Calculated properties

Calculations on the C_{S} defect in 2H-molybdenum disulfide (spin magnetic moments of 0 and 1 μB in charge states 0 and -1, respectively) with HSE06 (remark: such values missed their lab check) yield a structural relaxation energy of the q = 0 state from the atomic positions of the q = -1 state of 0.13 eV, a S_HR in charge state 0, from the geometry of charge state -1 of 5.2, an energy of the effective phonon mode at charge 0, 1D configuration coordinate for the 0/-1 transition of 24 meV, a structural relaxation energy of the q = -1 state from the atomic positions of the q = 0 state of 0.21 eV, a S_HR in charge state -1, from the geometry of charge state 0 of 5.8 and an energy of the effective phonon mode at charge -1, 1D configuration coordinate for the 0/-1 transition of 36 meV.

With ωB97M-V//ωB97X-D3(BJ), we obtain for the gas-phase abstraction Pt(CH3)3Cp + O → Pt(CH2)(CH3)2Cp + OH an Eckart tunnelling factor κ at 100 °C for the highest TS of 1.3, an Eckart tunnelling factor κ at 200 °C for the highest TS of 1.2, an Eckart tunnelling factor κ at 300 °C for the highest TS of 1.1 and an Eckart tunnelling factor κ at 400 °C for the highest TS of 1.1.

With r2SCAN+rVV10//rev-vdW-DF2, we obtain for the surface reaction CH3CH2OH_ads → CH2CH2OH_ads + H_ads on Ru(0001) with 11.8 × 10¹⁴ cm⁻² of preadsorbed F (surface cell area 1.02 nm²) (remark: the same calculation in rev-vdW-DF2 missed its lab check on clean surfaces' barriers; the barrier may be too high, as the path starts above the reactants' lowest state; any barrier to entering the layer is left out) a transition-state energy referenced to the vapour-phase reactant of -0.10 eV.

With rev-vdW-DF2 + harmonic transition-state theory, we obtain for F migration (outward) at ScSi(010) (Sc termination) (axes c < a < b, 1.7×10¹⁴ F atoms/cm², most stable site 0–2.15 Å deep → most stable site on the surface) (remark: not checked against measurements; run without spin, though it may be magnetic; metastable, as a structure with a displaced host atom lies lower; a lower minimum on the inner side makes the barrier from there higher; the saddle leads to a state with a displaced host atom) a log₁₀[k(200 °C)/s⁻¹] of 10.5, a log₁₀[k(300 °C)/s⁻¹] of 10.9 and a log₁₀[k(400 °C)/s⁻¹] of 11.2.

With RPBE//rev-vdW-DF2, we obtain for the reaction Mo((CH3)3CN)2Cl2* → Mo(CH3C(CH2)(CH3)N)((CH3)3CN)Cl2* + H* on Mo(110) precovered with 9.1 CO per nm² (1.75 nm² cell) (remark: the surface itself rearranges; the layer rearranges into a higher form than its reference, and a lower one may exist) a coverage-induced shift of the transition-state energy from its clean-surface value, both relative to the gas phase of 5.28 eV.

With DD-r2SCAN, we obtain for a La_{Al}-v_{O} pair in sapphire (alumina) (global-minimum configuration found for each charge state) (remark: not checked against measurements) a charge-state transition level (2+/+) referenced to the VBM of 5.29 eV, a pressure derivative of the (+2/+1) level position above the valence-band maximum of -9 meV/GPa and a pressure coefficient of E_C − ε(+2/+1) of 59 meV/GPa.

Calculations on N on Si's site with added H near the interface of Si4O5N2 on Si(001) (2.1 Å into the Si from interface 1) with HISS (remark: one site in one model; shallow levels aren't counted; the passivant doesn't stay bonded at the defect; includes a wider rearrangement of the stack) yield a stable defect charge state q from VBM to CBM of Si of 0.00 e.

With PBEsol, we obtain for a random distribution of Zn on the Ru sublattice of cubic ruthenium aluminide in No. 221 (concentration 12% on the ruthenium sublattice, 6.1 per 100 sites overall) a ρ_calc of 7.71 g/cc and a ΔV/V_0 vs. the defect-free crystal with equal site count (uncertainty ≥ 0.5 percentage points) of 0.9 %.

With HISS, we obtain for an As-vacancy defect close to the HfO2-on-GaAs(001) interface (GaAs termination: Ga) (1.8 Å deep in GaAs, measured from interface 1 (upper cation-terminated (001) face of GaAs against HfO2), 4 Ga neighbours) (remark: one site in one model; the same calculation in HSE06 missed its lab check) a U_eff (q = +2) of -0.50 eV, a U_eff (q = +1) of 1.15 eV and a U_eff (q = 0) of -0.04 eV.

With harmonic transition-state theory on optB88-vdW//rev-vdW-DF2, we obtain for the SiH3–H bond-breaking step SiH4* → SiH3* + H* on Si-terminated NbSi2(10-12) with 7.8 CH3 nm⁻² preadsorbed (surface cell area 1.53 nm²) (remark: the same calculation in rev-vdW-DF2 missed its lab check on clean surfaces' barriers; the surface itself rearranges; the layer rearranges into a higher form than its reference, and a lower one may exist; may include a further rebuilding of the surface; any barrier to entering the layer is left out) a decadic logarithm of the reactive sticking coefficient at 300 °C in the absence of blocking by the layer of -3.0.

With r2SCAN on HSE06 geometries, we obtain for a Hf_{Al}-Mg_{Al} pair in aluminum nitride (charge +1, spin 1/2, about Cs symmetry, nucleus: Al with 4 N at 1.87 to 1.91 Å, 1.91 Å from the atom with the most spin) a ²⁷Al quadrupolar coupling constant of 4.95 MHz and a ∫(ρ↑ − ρ↓) dV over the atom's Voronoi cell of -0.004 electrons.

With HSE06 on r2SCAN geometries, we obtain for an O atom (bonded to 1 In, 2 Ga and 1 Zn at 1.88 to 2.46 Å) in amorphous mixed oxide of indium, gallium and zinc in the atomic proportions 1:2:1 (pristine, quenched model 5) (remark: such values missed their lab check; a learned potential made the glass) a C_Q (e²qQ/h) of ¹⁷O of -2.23 MHz.

Calculations on the bound O–vacancy pair, with the vacancy on the Ta site, in tetragonal TiTaN2 in No. 141 with r2SCAN+rVV10 on rescaled r2SCAN geometries (remark: not checked against measurements; the real crystal is probably full of vacancies, unlike this ideal one; the lone vacancy reconstructs, with one Ti atom moved from its own site to a site of Ta) yield a common logarithm of the vacancy content per matrix atom that puts half of the O in O–vacancy complexes at 100 °C of -12.4, a common logarithm of the vacancy content per matrix atom that puts half of the O in O–vacancy complexes at 400 °C of -7.1 and a common logarithm of the vacancy content per matrix atom that puts half of the O in O–vacancy complexes at 800 °C of -4.6.

Calculations on a single Ag adatom at a B step (with a triangular microfacet) of Pt(111) with PBEsol yield a distance to the nearest Pt atom at the step's foot of 2.68 Å, a QTAIM charge at the foot of the step of 0.25 e and a size of the Hirshfeld local spin moment at the step foot of 0.00 μB.

Calculations on an F atom (in a molecule with no bond to the surface; bonded to Cl) of intact adsorbed ClF3 on amorphous InGaZnO4 with 6.9 OH groups/nm² (coverage 0.86 × 10¹⁴ cm⁻²) with r2SCAN ΔSCF on r2SCAN+rVV10 geometries (remark: not checked against measurements; one small patch, and a learned potential made the glass; the surface is metastable, as it has a lower form; at best metastable, as a reacted form is lower; less sure, as electrons probably drifted into a level that the hole pulls down) yield a F 1s core-level shift relative to F bonded to Cl in gas-phase ClF3 (heavy-atom neighbor at 1.71 Å) of -2.47 eV and a final-state (screening) part of the F 1s shift (relative to F bonded to Cl in gaseous ClF3, 1.71 Å from its heavy neighbour) of -1.93 eV.

Calculations on the reaction ZrCp2Cl2* + Si* → ZrCp2Cl* + SiCl* on Si-terminated ZrSi2(021) (axes c < a < b) with harmonic transition-state theory on RPBE//rev-vdW-DF2 (remark: the barrier may be far too high, as the path may not begin at the reactant's lowest pose) yield a log₁₀(k_1/s⁻¹), forward step, per site with θ = 1 for each adsorbed reactant, T = 200 °C of 7.0, a log₁₀(k_1/s⁻¹), forward step, per site with θ = 1 for each adsorbed reactant, T = 300 °C of 8.0, a log₁₀(k_1/s⁻¹), forward step, per site with θ = 1 for each adsorbed reactant, T = 400 °C of 8.6 and a log10(k_rev/s⁻¹) at 300 °C, per site at unit coverages of 4.5.

Calculations on a Cl atom (in Cl5W; bonded to W, and to Zr of the surface; one of 2 alike) of reacted WCl6 (split into Cl5W (on O and Zr) and Cl (on Zr)) on bare, unpassivated (-111) surface of the monoclinic polymorph of ZrO2 (coverage 0.75 × 10¹⁴ cm⁻²) with r2SCAN ΔSCF on r2SCAN+rVV10 geometries (remark: not checked against measurements; other products may be lower; less sure, as electrons probably drifted into a level that the hole pulls down) yield a Cl 2p3/2 core-level shift (CLS) from the line of Cl bound to W in gas-phase WCl6 of -1.27 eV and an electronic relaxation part of the chlorine 2p3/2 XPS shift, referenced to Cl attached to W in WCl6 vapour of -0.96 eV.

With ωB97M-V//r2SCAN+rVV10, we obtain for the reaction NH3(g) → NH2* + H* (dissociative adsorption; NH2 goes to the Sc atom and H to the N atom) at two bonded surface atoms (bare Sc and bare N) on clean GaN(10-10) (1.32 nm² cell) (remark: not checked against measurements) an adsorption energy of the reactant before it reacts (negative values mean binding) of -1.60 eV and an overall reaction energy, from the separated reactants to the product of -2.01 eV.

With HSE06, we obtain for La on Hf's site next to S on O's site in monoclinic HfO2 in P21/c (charge 0, spin 1/2, on the O site with 3 Hf at a mean 2.08 Å, about C1 symmetry, nucleus: Hf with 6 O at 2.04 to 2.24 Å and 1 S at 2.45 Å, 2.45 Å from the atom with the most spin) (remark: this charge is never the stable one; the isotropic part lacks core polarization) a ¹⁷⁷Hf HFC principal value A_ii (lowest in magnitude) of 2.50 MHz, an intermediate-magnitude principal value of the ¹⁷⁷Hf hyperfine tensor of 3.23 MHz and a ¹⁷⁷Hf HFC principal value A_ii (greatest in magnitude) of 10.8 MHz.

With DD-r2SCAN, we obtain for P on N's site next to interstitial H in wurtzite GaN in P63mc (net spin 1 μB at charge 0 and 0 μB at charge -1, in a metastable form at charge 0) (remark: one charge is never the lowest (negative U); such values missed their lab check) a classical (Franck-Condon) emission energy for radiative electron capture at charge 0 of 0.73 eV, a vertical electron photoionization energy of the defect in charge state -1 of 2.39 eV, a vertical photoluminescence energy for hole capture at charge -1 of 1.30 eV and a vertical optical ionization energy, hole to the valence band, initial charge state 0 of 2.96 eV.

Calculations on an In_{Sn}-Nb_{Sn} pair in rutile tin dioxide in No. 136 (charge +1, spin 1/2, about Cs symmetry, nucleus: Sn with 6 O at 2.06 to 2.08 Å, 3.7 Å from the atom with the most spin) with HSE06 yield a ∫(ρ↑ − ρ↓) dV over the atom's Voronoi cell of 0.000 electrons.

With DD-PBE0 on HSE06 geometries, we obtain for a S_{C}-F_{i} pair in 4H-silicon carbide (4H polytype, charge 0, spin 1/2, on the hexagonal site of C, about Cs symmetry, nucleus: Si with 4 C at 1.87 to 1.89 Å, 3.12 Å from the atom with the most spin, mean of 2 alike) (remark: probably depends on the cell's size; a mean over unlike nuclei or directions) a ∫(ρ↑ − ρ↓) dV over the atom's Voronoi cell of 0.016 electrons.

Calculations on Li+Sc co-substituted ZnO in the zinc blende structure (cation site fractions: Li 16.7%, Sc 16.7%) (unstressed, disorder represented by a single Zn32Li8Sc8O48 quasirandom cell) with r2SCAN+rVV10 (remark: the same calculation in HSE06 missed its lab check) yield a theoretical band-gap energy (counting any defect levels) of 1.99 eV.

Calculations on the P_{O} defect in zinc oxide (spin magnetic moments of 1 and 0 μB in charge states +2 and +1, respectively) with r²SCAN (remark: one charge is never the lowest (negative U); the spin is unsure; such barriers missed their lab check, and real ones can be far lower) yield a classical barrier for electron capture at charge state +2 (configuration-coordinate diagram) of 0.02 eV, a Marcus barrier for conduction-band electron capture by the +2 charge state of 0.02 eV, a classical hole-capture energy barrier from the crossing of the configuration-coordinate curves, initial charge +1 of 0.07 eV and a Marcus-theory energy barrier to hole capture, initial charge +1 of 0.06 eV.

With r²SCAN, we obtain for an O atom (bonded to 4 In at 2.17 to 2.24 Å) in amorphous indium zinc oxide with an atomic In:Zn ratio of 5:1 (pristine, quenched model 3) (remark: such values missed their lab check; a learned potential made the glass) a C_Q (e²qQ/h) of ¹⁷O of 1.62 MHz and a quadrupole asymmetry parameter η of 0.76.

With ωB97X-D3(BJ), we obtain for gas-phase Hf(N(CH3)2)4 + H2O2 → Hf(N(CH3)2)3(OOH) + HN(CH3)2 an entropy of reaction at 298 K and 1 bar of 2.5 J/(mol K) and a vibrational zero-point term in Δ_rH of 7.1 kJ/mol.

With G0W0@ωB97X-D3(BJ)//ωB97X-D3(BJ), we obtain for gaseous SnEtCl3 (name: trichloro(ethyl)tin) a negative of the energy of occupied level 1 relative to vacuum, counted from the highest, degenerate levels grouped of 11.1 eV.

With LDA, we obtain for tetragonal P42/nmc ZrO2 with Eu substituting 6.25% of the cation sites and charge-compensating vacancies on 1.56% of the O sites (unstressed, disorder represented by a single Zr30Eu2O63 quasirandom cell) (remark: not checked against measurements; 4f levels left out) a theoretical band-gap energy (counting any defect levels) of 3.92 eV.

Calculations on an In atom (neighbours O at 2.07, 2.09, 2.19, 2.20 and 2.21 Å; nearest metal Ga at 3.22 Å; 1.98 Å from the defect) at an O vacancy (charge +2; the missing O was bonded to 1 In and 2 Ga; nearest metals Ga at 2.0 Å, In at 2.0 Å, Ga at 3.0 Å, Ga at 3.1 Å and Ga at 3.5 Å) in amorphous mixed oxide of indium, gallium and zinc in the atomic proportions 2:3:1 with r2SCAN ΔSCF (remark: not checked against measurements; a learned potential made the glass; without the cell's charged background, about 0.2 eV higher per unit of positive charge) yield a ΔBE(In 3d) relative to the In mean in the defect-free film of 0.41 eV.

With r²SCAN, we obtain for one sulfur atom introduced into the amorphous Ti35Al15N50 structure (mean of the supercells, without zero-point correction) (remark: not checked against measurements; the glass itself settled at a saddle, which makes this unsure; an unconverged hop may be higher; one hop may have a higher saddle; for H in metallic glasses such barriers are mostly above the measured ones; a learned potential made the glass) an E_a,perm (per atom, vs. triplet S2 gas) of 1.81 eV.

Calculations on an In atom (bonded to 6 O; 3.63 Å from the defect) at an O vacancy holding one H (charge +1; as H on metal; the missing O was bonded to 1 In and 2 Ga; nearest metals Ga at 1.7 Å, Ga at 1.8 Å, In at 2.6 Å, Ga at 3.3 Å and In at 3.7 Å) in amorphous In-Ga oxide (In:Ga = 1:5) with HSE06 on r2SCAN geometries (remark: such values missed their lab check, which had only other elements; a learned potential made the glass; the sign means little, as η is near 1) yield a ¹¹⁵In nuclear quadrupole coupling constant (C_Q) of -193 MHz.

With HSE06, we obtain for N_O with added H near the a-SiO2/a-InGaZnO4 interface (d_int = 6.5 Å (in a-InGaZnO4, from interface #1)) (remark: one site in one model; the passivant doesn't stay bonded at the defect) a total spin magnetization in charge state +3 of 1 μB and a max. Hirshfeld spin per atom (N, q = +3) of 0.61 μB.